Computed values

C2SiTa (Pmn2_1)
functional: SG4
electronic density of states near the Fermi level (within about 0.2 eV): 0.366 states/eV per atom

silver copper silicide AgCu6Si (P-6m2)
functional: AM05
electronic density of states near the Fermi level (within about 0.2 eV): 0.298 states/eV per atom

AlYPd2 (P4/mmm), on the lattice of MgYPd2
functional: r²SCAN+rVV10
electronic density of states near the Fermi level (within about 0.2 eV): 0.455 states/eV per atom
Fermi-surface average of vF: 6.793 10⁵ m/s

β-Cu3Ti, -1.5% [100] uniaxial strain, lateral dimensions fixed
functional: DFT-r2SCAN
electronic density of states near the Fermi level (within about 0.2 eV): 0.608 states/eV per atom
strain energy per atom: 2.622 meV per atom
σ_uniaxial (tensile > 0): -4.625 GPa